Simulation summary

| Crystal | Symmetry | System | Functional | Remark | Result | measured |
|---|---|---|---|---|---|---|
| SnHgS2 | P-3m1 | (11-20) surface, 9.1 Å film | DFT-LDA | - | ionisation energy 5.57 eV | - |
| cesium nickel fluoride (CsNiF3) | #160 | - | GGA-PBEsol | doubtful: two programs disagree under PBEsol | theoretical largest eigenvalue gap in the neighborhood of the Fermi level 1.385 eV; theoretical HOMO-LUMO energy gap ΔE_HL 1.385 eV | - |
| Na4AgI5 | #166 | (11-20) surface plane, thickness t = 8.9 Å | GGA-PBEsol | - | EA 2.64 eV | - |
| Ta7Rh6 | #166 | (10-11) surface plane, thickness t = 4.4 Å | MVS | - | density of states within about 0.2 eV of the Fermi energy 0.986 states/eV per atom | - |
| Na3Cu2SbO6 | C2/m | Ga substituting for Cu, 1 in 6 | HSE | not the ground state | theoretical largest eigenvalue gap in the neighborhood of the Fermi level 2.746 eV; theoretical HOMO-LUMO energy gap ΔE_HL 0.000 eV; total spin moment per cell 4 μB; max. atomic spin moment m_s 0.707 μB | - |
| Y2PtTe | R-3m | - | HISS | - | density of states within about 0.2 eV of the Fermi energy 0.462 states/eV per atom; mean magnitude of the group velocity on the Fermi surface 3.762 10⁵ m/s | - |
| Ti3Ga2 | C2/m | - | GGA-PBEsol | - | volume per atom 15.6 Å³ per atom | - |
| digallium pentatelluride (Ga2Te5) | #87 | point defect Pb_Ga, 1 in every 16 substituted | PET-OMat-S (machine-learned potential) | - | substitution energy 0.76 eV | - |
| InGa4As5 | #8 | (010) surface plane, thickness t = 8.1 Å | HSE | - | theoretical E_g 1.66 eV | Ga0.8In0.2As (alloy, F-43m): band gap = 1.13 eV (film, 300 K, direct, epitaxial single crystal on (100) GaAs, n = 1e17 to 1e18 cm-3, electroreflectance) |
| LaNiO6At | #149 | neutral point defect Ar_i, 27-site supercell, all Δμ = 0 relative to the elemental phases | HSE | doubtful: it includes the strain energy of another functional's geometry | defect formation energy 3.62 eV | - |
| ZrTi2Pt3Si3 | #156 | (11-20) surface plane, thickness t = 4.2 Å | GGA-PBEsol | - | work function φ 3.88 eV | - |
| CaMgS2 | Cmcm | (001) surface, 13.7 Å film | SG4 | - | surface energy σ 0.33 J m-2 | - |
| Ag3Cu2 | P4/nmm | - | MACE-MPA-0 (machine-learned potential) | without LO-TO splitting | maximum zone-center phonon frequency (no LO-TO splitting) 212 cm⁻¹ | - |
| Ca2CoCuN2 | #47 | neutral point defect v_N (next to 2 Co), supercell of 24 atoms | r²SCAN | doubtful | total spin moment per cell 0.002 μB; max. atomic spin moment m_s 1.739 μB | - |
| Ba3Mg4Zn4 | #121 | point defect La_Ba, 1 in every 9 substituted | r2SCAN+SOC | - | density of states within about 0.4 eV of the Fermi energy 0.770 states/eV per atom | - |
| ZnCdGePbAs4 | #5 | - | HSE | - | theoretical E_g 0.00 eV | - |